## InGaZnO<sub>4</sub> in the amorphous phase, O atom (bonded to 1 Ga and 2 Zn; 2.72 Å from the defect) at interstitial H (charge -1; as H on metal; nearest metals Zn at 1.7 Å, Zn at 1.7 Å, In at 2.6 Å, Ga at 3.3 Å and Zn at 3.3 Å)
HSE06 on r2SCAN geometries results
remark: such values missed their lab check; a learned potential made the glass; usually not the lowest form at this charge
¹⁷O quadrupolar coupling constant C_Q: 5.32 MHz